At the DFT (LDA) level, Mg2Zn2Se3S (C2) (remark: doubtful: it includes the strain energy of another functional's geometry) shows a formation energy of -0.99 eV atom⁻¹.
At the MACE-MPA-0 (machine-learned potential) level, Au2ZnGe (No. 225) (remark: without LO-TO splitting) shows a top zone-centre optical mode of 96 cm^-1.
At the DFT (r2SCAN) level, V6CN2 (No. 162) (constrained to the Ta6CN2 lattice) shows a theoretical bandgap energy of 0.00 eV.
At the hybrid DFT (HSE06) level, Cd3AlGa2Sb3Te3 (No. 8) shows a theoretical bandgap energy of 0.94 eV.
According to DFT (r2SCAN), Ca2HfZrN4 (No. 10) has a directionally averaged hole effective mass (harmonic mean) of 0.404 m0 and a highest zone-center phonon frequency of the computed cell of 631.2 cm^-1.
At the HSE06+BSE level, Sc2O2ClI (No. 99) shows an exciton binding energy (lowest direct state) of 0.530 eV and an index of refraction n at a wavelength of 589 nm accounting for electron-hole attraction of 2.355.
At the WC level, magnesium silver antimonide (MgAgSb) (No. 216) shows a mean density of states in a window of roughly ±0.2 eV centred on E_F of 0.166 states/eV per atom and a mean Fermi velocity ⟨v_F⟩ of 7.156 10⁵ m/s.
According to GLLB-SC, wurtzite beryllium selenide ((11-20)-plane biaxial strain: +1.5%) has a theoretical bandgap energy of 4.93 eV. In experiments on unstrained BeSe (adamantine, F-43m), the band gap is 4.3 eV (300 K).